We ran HSE06 on r²SCAN geometries on an O atom (bonded to 3 In; 1.97 Å from the defect) at an O vacancy (charge +2; the missing O was bonded to 3 In and 1 Zn; nearest metals In at 2.4 Å, In at 2.6 Å, Zn at 2.8 Å, In at 3.2 Å and Zn at 3.3 Å) in low-density a-InGaZnO4 model with ρ = 5.24 g·cm⁻³ (remark: such values missed their lab check; a learned potential made the glass; includes a lasting rearrangement of the glass) and found that its electric quadrupole coupling constant C_Q of the O-17 nucleus is 5.42 MHz. When the band of the antisymmetric deformation of CH3 bonded to O (4 modes per cell) at the reacting site after the step O-H* + SiPh(OMe)3 → O-SiPh(OMe)2* + MeOH on α-cristobalite SiO2(101) with 4.9 single silanols per nm² (1.6 nm² cell) is calculated with r²SCAN+rVV10 (remark: not checked against measurements; the product may have lower forms), the infrared intensity I⊥ (per cell, field perpendicular to the surface plane) is 6.6 km/mol.